Calculated properties

According to r2SCAN meta-GGA, AlGaIn2Se6 in P1 has a calculated direct band gap of 1.488 eV.
According to GW (G0W0 from PBE), SiO2 in P6222 (+2.4% uniaxial strain along [0001], other dimensions held) has a calculated bandgap of 8.6 eV. Measurements on unstrained SiO2 (amorphous, fused silica) find a band gap of 9.0 eV (298 K).
According to mBEEF, CrRh3 in Pm-3m (remark: doubtful) has an atomic volume of 13 Å3/atom.
At the GGA-PBEsol level, Hf2Ni4ZnGa in P-3m1 shows a density of states within about 0.4 eV of the Fermi energy of 0.594 states/eV per atom.
According to WC, MgCuInTe3 in Cm has an electron effective mass of 0.07 mₑ.
According to GGA-PBEsol, NbNi2Zn3 in P4/mmm has a frequency of the lowest Γ-point optical mode (negative values denote imaginary frequencies) of 114.6 1/cm.
According to rVV10, C7H8O2Te in P-1 (pressure: 2 GPa) (remark: without LO-TO splitting) has a highest optical phonon frequency at Γ of 3157 1/cm.
At the r2SCAN meta-GGA level, Mo2NV in P63/mmc (remark: doubtful: it includes the strain energy of another functional's geometry) shows a ΔEf of 0.0 eV atom⁻¹.